According to DFT (PBEsol), a substitutional Mg impurity at the vanadium site (Mg_V) in a sheet of VCl3 (12.5% Mg) has a net spin magnetization integrated over the cell of 13 μB and a highest spin moment of any atom of 1.643 μB.